| formula | space group | case | method | surface energy per unit area [J m⁻²] |
|---|---|---|---|---|
| NaTlS3 | Cm | (010) surface | r2SCAN+rVV10 | 0.4 |
| Y6C3Te2 | R-3m | (0001) surface | r²SCAN | 0.8 |
| La2 Pb1 Te4 | I-42d, tetragonal | (100) facet | r²SCAN | 0.3 |
| Ag2 Ba1 Zn3 | Cmcm, orthorhombic | (111) facet | r²SCAN | 0.8 |